Simulation summary

Li_Hf in a-Hf₄₁Si₁₁N₄₈, averaged over sites by r2SCAN (remark: not checked against measurements; a learned potential made the glass; sites were chosen for an easy hop of the host's atom) => impurity–vacancy binding energy with a neighboring V_Hf (positive values mean attraction) -0.69 eV, E_m (hop into adjacent Hf vacancy) 0.21 eV, excess activation energy of vacancy-mediated hopping over Hf's own (hop barrier difference less vacancy binding) -1.11 eV